Compound & Symmetry & System & Functional & D(E) averaged from about 0.2 eV below to about 0.2 eV above E_F [states/eV per atom] \\
\hline
In3Te & R-3m & (11-20) surface, 8.2 Å film & r2SCAN & 0.361 \\